| Formula | Symmetry | Functional | Result |
|---|---|---|---|
| YTi2 | #63 | r2SCAN | shear modulus 37.5 GPa; Young's modulus 93.8 GPa; Poisson ratio 0.25; density 4.53 g/cm³; hydrostatic bulk modulus 62.7 GPa; universal anisotropy index 0.14 |
| TaF5 | Pnma | r2SCAN+rVV10 | mean Bader charge (Ta) 3.27 e; mean Bader charge (F) -0.65 e |